First-principles data

With rev-vdW-DF2//r2SCAN+rVV10, we obtain for the reaction Co(C5H5)* + H2 → CoH* + CpH on amorphous SiO<sub>2</sub> carrying chemisorbed O-Co(C<sub>5</sub>H<sub>5</sub>)* (from CoCp2 + O-H*, CpH eliminated), 4.1 OH per nm² (1.45 nm² of surface per supercell) (remark: not checked against measurements; one patch of a glass that a learned potential made; the precursor's own reaction is doubtful; the slab has a lower form) a reaction energy with the products still adsorbed, referenced to the separated reactants of -0.28 eV, an E(separated products) − E(separated reactants) of 2.17 eV and a by-product desorption energy of 2.45 eV.
Calculations on the reaction SiH3(NSi2H6) → SiH3* + NSi2H6* at a full inhibitor layer of butanethiol (bound by BuSH → C4H9S* + ½ H2; 6.1 per nm²), less one molecule per cell, on bare Cu(111) (1.48 nm² cell) with rev-vdW-DF2//r2SCAN+rVV10 (remark: not checked against measurements; includes a rearrangement of the surface; other bonds change too; the inhibitors move aside, over an unknown barrier) yield a reaction energy with the products still adsorbed, referenced to the separated reactants of 1.29 eV.
With rev-vdW-DF2//r2SCAN+rVV10, we obtain for the reaction HfCp(NMe2)3 → Hf(NMe2)3* + C5H5* (HfCp(NMe2)3 = (cyclopentadienyl)tris(dimethylamido)hafnium) on clean (100) surface of TiC (1.21 nm² of surface per supercell) (remark: not checked against measurements) an energy change from isolated reactants to adsorbed products, surface annealed of -0.82 eV.
Calculations on the reaction [C4H9S]* + MoO2(acac)2 → acac* + [C4H9S]MoO2(acac) (MoO2(acac)2 = bis(acetylacetonato)dioxomolybdenum) at a full inhibitor layer of butanethiol (bound by BuSH → C4H9S* + ½ H2; 5.6 per nm²), less one molecule per cell, on clean (100) surface of TiN (1.78 nm² of surface per supercell) with rev-vdW-DF2//r2SCAN+rVV10 (remark: not checked against measurements; other bonds change too; the reference layer relaxed to a lower form) yield an E(separated products) − E(separated reactants) of 0.88 eV.